Computed values

| compound | space group | system | method | remark | result | experiment |
|---|---|---|---|---|---|---|
| PtGe₂ | Pnnm | (110) slab, 8.5 Å slab | r2SCAN+SOC | - | computed bandgap 0.00 eV | bulk PtGe2 (Pnnm): band gap = 0 eV (metallic, no gap) |
| Ga₆N₃P₂As | Pm | neutral V_Ga center (site 4 of 6), supercell of 24 atoms | HSE06 | - | DOS within ~0.4 eV of EF 0.105 states/eV per atom | - |
| SnMnCa₂Se₄ | P2/m | neutral Sn_Se center (next to 3 Ca, 1 Mn and 2 Sn), 32-atom cell, μi = μi(pure element) | PET-OMat-S (machine-learned potential) | - | E_form 3.18 eV | - |
| AlNiLa | P2₁/c | Sn_Al center, sublattice concentration 1/8 | r2SCAN | - | DOS within ~0.4 eV of EF 0.537 states/eV per atom | - |
| Sr₂Ba₅ | R3̄m | - | SevenNet-0 (machine-learned potential) | - | mean atomic volume 57.0 Å^3/atom | - |
| Ga₄In₆As₃P₃Sb₄ | C222 | - | PBEsol | doubtful: it relaxed to a cell whose proportions differ from the given one's by over 8% | alloy formation enthalpy from the I4̄m2 parent compounds In₃Ga₂As₃Sb₂ and In₃Ga₂P₃Sb₂ -0.479 meV atom⁻¹ | - |
| ZnCaS₂ | Pmmn | - | WC | - | mean atomic volume 19.2 Å^3/atom | - |
| MoTa₃ | I4/mmm | neutral V_Ta center (site 3 of 3), supercell of 32 atoms | LDA | - | DOS within ~0.4 eV of EF 1.073 states/eV per atom | - |